Computed values

Formula  Space group  Functional  Theoretical density [g cm⁻³]  Cohesive energy [eV atom⁻¹]
triclinic SnMgP₂Se₆  P1̄  DFT-r2SCAN  4.56  3.13